Computed values

An O atom (bonded to 3 In and 1 Zn; 3.21 Å from the defect) at interstitial H (charge +1; as a hydroxyl; nearest metals In at 2.5 Å, In at 2.7 Å, In at 2.7 Å, Zn at 2.7 Å and Ga at 2.7 Å) in amorphous InGaZnO4 generated with a cooling rate of 3 K/ps was studied in r2SCAN (remark: such values missed their lab check; a learned potential made the glass), where its ¹⁷O quadrupolar coupling constant C_Q equals -2.30 MHz and its η (EFG) equals 0.65.